r2SCAN run on calcium-ferrite-type CaGa2O4 in Pnma, (001) surface, ending in O over O and 2 Ga, from the bulk band edges finished: valence band maximum below the vacuum level = 5.58 eV
HSE06 run on 4H-SiC in P6_3mc, #186, substitutional P on the C site paired with a Si vacancy (remark: P_C–v_Si(0) can rearrange into a lower defect; P_C–v_Si can rearrange into a lower defect; another spin is within 0.1 eV) finished: total magnetic moment in charge state 0 = 1 μ_B
r2SCAN run on Al2Au2Sm in P4/nmm, #129, (112) surface plane, AuAl-terminated, with Sm2Au2Al2 beneath finished: mean of the two principal surface stresses (tension positive) = 1.0 N/m
r2SCAN with HSE06 band edges run on BaP8 in P-1, #2, substitutional C on the P site, most favourable growth environment for this defect, position 2i, (x, y, z) = (0.1, 0.73, 0.96) finished: formation energy with the Fermi level at midgap = 1.68 eV
HSE06 run on Lu6Ge4O17 in P2/c, #13, substitutional F on the O site, 4g (0.49, 0.42, 0.61) finished: charge-state transition level (+1/-1) referenced to the VBM = 4.46 eV, charge-state transition level (+1/-1) under the CBM = 0.91 eV
r2SCAN with HSE06 band edges run on skutterudite CoAs3 in Im-3, #204, substitutional O on the As site (remark: further charges may be stable) finished: no. of unpaired electrons for defect charge 0 = 1, no. of unpaired electrons for defect charge -1 = 2
r2SCAN+rVV10 run on AuCsTe in Pmma, #51, (011) surface plane, Te-terminated, with Cs beneath finished: theoretical E_g,surf = 1.39 eV
HSE06 run on diamond cubic Si, vacancy paired with the vacancy finished: total magnetic moment in charge state +1 = 1 μ_B, total magnetic moment in charge state 0 = 0 μ_B, total magnetic moment in charge state -2 = 0 μ_B
r2SCAN with HSE06 band edges run on KTaP4O13 in P2_12_12_1, #19, substitutional Ba on the K site (remark: further charges may be stable) finished: no. of unpaired electrons for defect charge +1 = 0.00, no. of unpaired electrons for defect charge 0 = 1
r2SCAN run on Fe2Al in P-3m1, (0001) surface, ending in Al over Fe finished: work function Φ = 4.07 eV
r2SCAN run on Fe2CoGe in F-43m, dilute Ti solute (remark: it replaces Fe; with a chemical potential of -0.1 eV for the replaced atom) finished: solution energy relative to the elemental solute = -0.81 eV
r2SCAN run on SmZnTl in P63/mmc, (11-24) surface, ending in SmZnTl over SmZnTl finished: change in distance of the outermost Zn atoms from the slab midplane on relaxation = -0.36 angstrom, change in distance of the outermost Tl atoms from the slab midplane on relaxation = -0.05 angstrom, change in distance of the outermost Sm atoms from the slab midplane on relaxation = -0.13 angstrom
r2SCAN run on HfGa5La3O14 in P321, #150, (10-10) surface plane, Ga-terminated, with O beneath and, on the other side, O-terminated, with GaO beneath finished: average surface energy of the two slab faces = 1.29 J/m², energy of occupied surface states above the valence band maximum = 0.96 eV, mean tensile surface stress averaged over in-plane directions = -1.5 N/m
r2SCAN run on BeCdS2 in Pmc2_1, #26, (100) surface plane, CdS-terminated, with BeS beneath, from the bulk band edges finished: electron affinity (EA) = 2.99 eV
r2SCAN run on ordered Y2Sn0.5Ge0.5N in P-6m2, #187, neutral Ge vacancy, germanium chemical potential at its upper limit (remark: Another defect let the crystal relax to a form that is 4 meV per atom lower, so the crystal may be unstable, though in a metal so small a gain may come from the sampling of k-points) finished: E_f (unrelaxed) = 1.98 eV
r2SCAN run on corundum (Al2O3), substitutional Cl on the O site paired with an Al vacancy (remark: Cl_O–v_Al can rearrange into a lower defect; v_Al can rearrange into a lower defect) finished: complex binding energy (energy cost of separating the pair) for Cl(O)^{+1} + V(Al)^{0} → (Cl(O)–V(Al))^{+1} = 2.97 eV, complex binding energy (energy cost of separating the pair) for Cl(O)^{+1} + V(Al)^{-1} → (Cl(O)–V(Al))^{0} = 3.12 eV, complex binding energy (energy cost of separating the pair) for Cl(O)^{+1} + V(Al)^{-2} → (Cl(O)–V(Al))^{-1} = 3.12 eV, complex binding energy (energy cost of separating the pair) for Cl(O)^{+1} + V(Al)^{-3} → (Cl(O)–V(Al))^{-2} = 3.00 eV